{"formula": "Cu4 Ge4 Ta5", "sg": "P-1, No. 2", "case": "N_i^{0}, 26-atom cell", "xc": "HISS", "density of states within about 0.4 eV of the Fermi level [states/eV per atom]": 0.238}
{"formula": "B2 Ca1 Ge1 O6", "sg": "R-3, No. 148", "case": "Cr_Ge, 1 in 4", "xc": "MS-PBEl", "calculated gap between filled and empty levels [eV]": 0.807}
{"formula": "Al1 Cu1 S1 Se1", "sg": "Cc, No. 9", "case": "P_S, 1 in 10", "xc": "r2SCAN+D3(BJ)-ATM", "substitution energy [eV]": 1.9}
{"formula": "Ba6 Ge4 In3 Zn1", "sg": "C2, No. 5", "xc": "PET-MAD-S 1.6 (machine-learned potential)", "formation energy [eV per atom]": -0.7}
{"formula": "Al3 Cu1 Ge2 In3", "sg": "P-62m, No. 189", "xc": "PET-OMat-S (machine-learned potential)", "volume [Å³ per atom]": 20}
{"formula": "Al1 Ga4 Rh1", "sg": "I4/mcm, No. 140", "case": "Fe_Al, 25% Fe", "xc": "DFT-r2SCAN", "lattice constant a [Å]": 6.309, "lattice constant c [Å]": 9.791, "mean distance from the doped site to its 2 nearest neighbours [Å]": 2.520, "change in volume per atom [%]": -1.164}
{"formula": "Cu2 Sn3", "case": "(0001)-oriented film, about 13 Å thick, with In for the outermost Sn", "xc": "DFT-HSE06", "remark": "doubtful", "density of states within about 0.2 eV of the Fermi level [states/eV per atom]": 0.354}
{"formula": "TiRu3O8", "sg": "P2/m", "case": "neutral O vacancy (site 2 of 4), 48-atom cell, from the pure elements", "xc": "DFT-HSE06", "remark": "doubtful: it includes the strain energy of another functional's geometry", "formation energy [eV]": 2.5}
{"formula": "Ba2 H6 Mg1", "sg": "P-3m1, No. 164", "xc": "r2SCAN+D3(BJ)", "onset of strong absorption (10 per μm) [eV]": 4.180, "reflectance at 589 nm [%]": 14.16, "refractive index at 589 nm": 2.207, "extinction coefficient at 589 nm": 0.000, "refractive index at 193 nm": 1.950, "extinction coefficient at 193 nm": 1.467}
{"formula": "Ba1 Ge2 Ru2(010)", "sg": "Fddd, No. 70", "case": "7.9 Å film", "xc": "r2SCAN+SOC", "density of states within about 0.2 eV of the Fermi level [states/eV per atom]": 0.687}
{"formula": "As1 Ga3 P2", "sg": "Cc, No. 9", "case": "As_P^{0} (site 1 of 2), 36-atom cell, from the pure elements", "xc": "DFT-r2SCAN", "formation energy [eV]": 0.2}
{"formula": "Al3 Fe1 Ir4", "sg": "P4/mmm, No. 123", "case": "Fe_Al^{0} (site 3 of 3), 32-atom cell, from the pure elements", "xc": "rVV10", "remark": "doubtful: it includes the strain energy of another functional's geometry", "formation energy [eV]": 1.8}
{"formula": "N1 Nb2 Zr1(100)", "sg": "P4/nmm, No. 129", "case": "4.9 Å film", "xc": "DFT (LDA)", "remark": "doubtful: it includes the strain energy of another functional's geometry", "surface energy [J/m²]": 2.6}
{"formula": "As2 Mg1 Zr2(101)", "sg": "P4/mbm, No. 127", "case": "12.8 Å film", "xc": "DFT-PBEsol", "work function [eV]": 3.8}
{"formula": "ScCu2Al", "sg": "Fm-3m", "case": "(110) surface, 4.3 Å film", "xc": "DFT-PBEsol", "surface energy [J/m²]": 1.6}
{"formula": "ordered ScTe0.5Se0.5", "sg": "R-3m, No. 166", "xc": "PET-OMAD-S (machine-learned potential)", "shear modulus (Hill average) [GPa]": 42.61, "Young's modulus (Hill average) [GPa]": 107.9, "elastic constant C11 [GPa]": 132.9, "elastic constant C12 [GPa]": 37.83, "elastic constant C13 [GPa]": 57.34, "elastic constant C33 [GPa]": 119.5}
{"formula": "Hg1 Li2 Se4 Si1(100)", "sg": "I-42m, No. 121", "case": "14.3 Å film", "xc": "r2SCAN+rVV10", "calculated smallest direct gap [eV]": 1.085}
{"formula": "Pd1 Ru1 Zr2", "sg": "P4/mmm, No. 123", "xc": "r2SCAN+rVV10", "density of states within about 0.4 eV of the Fermi level [states/eV per atom]": 0.792}
{"formula": "Au1 Mo1 Zr2(110)", "sg": "P4/mmm, No. 123", "case": "7.2 Å film", "xc": "DFT-PBEsol", "density of states within about 0.2 eV of the Fermi level [states/eV per atom]": 1.037}
{"formula": "Sc2AuGa3", "sg": "P3m1", "xc": "DFT-PBEsol", "bulk modulus [GPa]": 98}
{"formula": "Hf1 Ni1 Si2", "sg": "P4/nmm, No. 129", "case": "Co_Ni, 1 in 8", "xc": "DFT-r2SCAN", "density of states within about 0.4 eV of the Fermi level [states/eV per atom]": 0.520, "spin polarisation near the Fermi level [%]": 3.04, "net spin moment of the cell [μB]": 1.939, "largest spin moment on one atom [μB]": 1.075}
{"formula": "Ag5 Cu4", "sg": "I4/mmm, No. 139", "xc": "MACE-MPA-0 (machine-learned potential)", "elastic constant C44 [GPa]": 51.12, "Poisson's ratio (Hill average)": 0.367, "longitudinal speed of sound in a polycrystal [km/s]": 3.714, "transverse speed of sound in a polycrystal [km/s]": 1.701, "elastic Debye temperature [K]": 229.4}
{"formula": "Rb", "case": "(001)-oriented film, about 11 Å thick, with Na for the outermost Rb", "xc": "DFT-PBEsol", "work function [eV]": 2.7}
{"formula": "Al3 Mo5(001)", "sg": "I4/mcm, No. 140", "case": "8.8 Å film", "xc": "DFT-HSE06", "density of states within about 0.2 eV of the Fermi level [states/eV per atom]": 0.441}